Calculated properties

At the r2SCAN meta-GGA level, a single antimony impurity atom in α-zirconium shows a heat of solution of Sb on Zr's site of -1.56 eV, a heat of solution of Sb on Zr's site at saturation of 0.74 eV, a change of volume by one atom of Sb on Zr's site of -5.0 Å³ and a binding energy of Sb on Zr's site with a vacancy of 0.27 eV.